PBEsol+SOC run on PdFeOTe (space group P4/nmm), at 1.5 GPa finished: magnetic moment per atom = 0.76 μB/atom
DFT (PBEsol) run on TiIr (space group Cmmm), +1.5% biaxial strain in the (001) plane finished: calculated band gap = 0.00 eV; vs measured: unstrained TiIr (phase not stated): band gap 0 eV (a metal, no gap)
DFT (r2SCAN) run on K2Au2ICl3 (space group Cm) finished: polycrystalline transverse sound velocity = 0.827 km/s, Θ_D (elastic) = 83.66 K
DFT (PBEsol) run on Al5P4Sb (space group Cm) (remark: without LO-TO splitting) finished: ω_max(Γ) = 431 cm-1
WC run on HfPd (space group P21/m) finished: electronic density of states near the Fermi level (within about 0.2 eV) = 0.667 states/eV per atom, mean magnitude of the group velocity on the Fermi surface = 2.957 10⁵ m/s
hybrid DFT (HSE06) run on ScAlN2 (space group Cmmm) finished: ρ = 3.243 g/cm3, mean nearest-neighbor separation = 1.937 Å, unit-cell parameter a = 7.646 Å, length of lattice vector b = 8.166 Å, length of lattice vector c = 3.279 Å, mean Al–neighbor distance (4 nearest neighbors) = 1.911 Å
DD-RSH-CAM run on bcc SeF6 (space group Im-3m) finished: calculated direct gap E_g,dir = 13.09 eV
DFT (PBEsol) run on VCr7 (space group Pm-3) finished: volume = 11.5 Å^3/atom
PET-OMat-S+D3(BJ) (machine-learned potential) run on SrMgAsI (space group R-3m) finished: bulk modulus B = 26 GPa
hybrid DFT (HSE06) run on RhCu2Mg3 (space group P4/mmm) finished: volume = 15.4 Å^3/atom
MACE-MPA-0 (machine-learned potential) run on Mn3CoRu5Bi3 (space group Imm2) finished: arithmetic mean of the Voigt and Reuss shear moduli = 67.29 GPa, VRH Young's modulus = 179.8 GPa, highest zone-center phonon frequency of the computed cell = 201.6 cm-1, mixing energy relative to MnRu2Bi and MnCo2Bi in the Fm-3m structure = 12.09 meV per atom, Poisson's ratio (Voigt–Reuss–Hill average) = 0.336, polycrystalline longitudinal sound velocity = 4.795 km/s
DFT (r2SCAN) run on MgZr2Al (space group I4/mmm) finished: volume = 20.5 Å^3/atom
DFT (r2SCAN) run on Sc3BiSe4Te2 (space group Cm) finished: calculated band gap = 1.14 eV
DFT (PBEsol) run on Sn2SiGeSe6 (space group R3) finished: bulk modulus B = 50 GPa
DFT (PBEsol) run on MgBe4S2Se3 (space group Imm2) finished: calculated direct gap E_g,dir = 2.370 eV
GFN1-xTB (tight binding) run on Sn3Si7 (space group I-4m2), +3% uniaxial strain along [110], other dimensions held finished: elastic strain energy = 6.571 meV per atom, applied uniaxial stress (σ > 0 for tension) = 2.803 GPa
hybrid DFT (HSE06) run on Ba2TiSnO6 (space group Fm-3m) finished: ρ = 6.726 g/cm3, mean nearest-neighbor separation = 2.162 Å, unit-cell parameter a = 8.096 Å, mean Sn–neighbor distance (6 nearest neighbors) = 2.073 Å, mean Ti–neighbor distance (6 nearest neighbors) = 1.974 Å
DFT (PBEsol) run on Mo4Al (space group I4/m) finished: electronic density of states near the Fermi level (within about 0.2 eV) = 0.561 states/eV per atom, arithmetic mean of the Voigt and Reuss shear moduli = 113.3 GPa, VRH Young's modulus = 293.1 GPa, C11 = 382.2 GPa, C12 = 150.5 GPa, C13 = 169.8 GPa
PET-OMat-S (machine-learned potential) run on Sc6SiGe2Se3 (space group C2/m) finished: bulk modulus B = 73 GPa
hybrid DFT (HSE06) run on Ba2Ga3Si (space group P6/mmm) finished: volume = 28.0 Å^3/atom
DFT (LDA) run on TiSiC2 (space group R3m), +2% biaxial strain in the (0001) plane finished: calculated direct gap E_g,dir = 1.093 eV
PET-MAD-S 1.6 (machine-learned potential) run on LiAgGa2Se3Te (space group P1) finished: arithmetic mean of the Voigt and Reuss shear moduli = 17.70 GPa, VRH Young's modulus = 46.59 GPa, Poisson's ratio (Voigt–Reuss–Hill average) = 0.316, polycrystalline longitudinal sound velocity = 3.617 km/s, polycrystalline transverse sound velocity = 1.876 km/s, Θ_D (elastic) = 212.3 K
hybrid DFT (HSE06) run on CdHfN2 (space group P3m1) finished: E_form = -0.83 eV/atom
DFT (r2SCAN) run on CdGaAsS (space group R3m) finished: average electron effective mass = 0.07 m₀
optB86b-vdW run on TiNbGaAl (space group Pmmm), +1% biaxial strain in the (100) plane finished: volume = 16.1 Å^3/atom
rev-vdW-DF2 run on Zr3TiP2Te4 (space group Pm), on the lattice of Zr3TiP2Se4 finished: electronic density of states near the Fermi level (within about 0.2 eV) = 0.439 states/eV per atom
DFT (PBEsol) run on Ag4Zn2InGa (space group Cmmm) finished: wavenumber of the lowest-lying optical phonon at the Brillouin zone centre (negative if imaginary) = 24.52 cm-1
DFT (PBEsol) run on InGa2BN4 (space group R3m) finished: wavenumber of the lowest-lying optical phonon at the Brillouin zone centre (negative if imaginary) = 69.83 cm-1
DFT (PBEsol) run on Mg3La3CuAu2Zn3 (space group Imm2) finished: E_form = -0.41 eV/atom
DFT (r2SCAN) run on CrRh2 (space group P6_3/mmc), -1% biaxial strain in the (11-20) plane finished: calculated band gap = 0.00 eV
DFT (r2SCAN) run on AgTeO (space group P1), -1% biaxial strain in the (001) plane (remark: without LO-TO splitting) finished: ω_max(Γ) = 669 cm-1
B3LYP run on Cu2GeSSe2 (space group Cmc21), +1.2% biaxial strain in the (010) plane finished: calculated band gap = 1.13 eV